DFT results

HSE06 run on BN [F-43m], interstitial F, charge +1 (remark: from a small supercell, whose images affect the defect strongly) finished: fluorine–boron separation for the 2nd to 3rd closest neighbouring boron atoms = 2.01 Å, F–B stretching force constant for the 2nd to 3rd nearest B atoms = 7.6 eV/Å²